First-principles data

Within PBEsol, In5Se6 [C2/m, monoclinic] is found to have a D(E) averaged from about 0.4 eV below to about 0.4 eV above EF of 0.254 states/eV per atom.